Computed values

transition-state theory on r2SCAN+rVV10 gives the reaction C4H9S* + H2 → BuSH + H* at a full inhibitor layer of butanethiol (bound by BuSH + OH* → C4H9S* + H2O; 5.7 per nm²) on (0001) surface of wurtzite CoO bearing 5.7 bridging OH groups per square nanometre, representing cobalt native oxide (lateral cell area 1.40 nm², under 10 Pa of gas) (remark: this method missed its lab check on layers' densities and losses; a higher saddle may lie on the way; an unconfirmed saddle; the reference surface relaxed to a lower form; the surface rearranged as it relaxed) a log10 of the net rate per site in s⁻¹ at 150 °C, ignoring competing reactions of -13.2, a log10 of the net rate per site in s⁻¹ at 250 °C, ignoring competing reactions of -9.6, a log10 of the net rate per site in s⁻¹ at 350 °C, ignoring competing reactions of -7.6 and a log10 of the net rate per site in s⁻¹ at 450 °C, ignoring competing reactions of -6.2.
transition-state theory on rev-vdW-DF2//r2SCAN+rVV10 gives the reaction HfCp(NMe2)3 → C11H22HfN3* + H* (by C-H scission; HfCp(NMe2)3 = (cyclopentadienyl)tris(dimethylamido)hafnium) at a full inhibitor layer of butyltrihydroxysilane (bound by Si(nBu)(OH)3 → SiC4H11O3* + ½ H2; 5.4 per nm²) on clean (110) surface of tungsten (lateral cell area 1.48 nm², under 10 Pa of gas) (remark: not checked against measurements; a surface atom is drawn up, over an unknown barrier; from a constrained structure, not a true saddle; its electronic state is in doubt; the final products' energy is unknown; with estimated vibrations) a log10 of the net rate per site in s⁻¹ at 150 °C, ignoring competing reactions of -120.1, a log10 of the net rate per site in s⁻¹ at 250 °C, ignoring competing reactions of -98.5 and a log10 of the net rate per site in s⁻¹ at 350 °C, ignoring competing reactions of -83.8.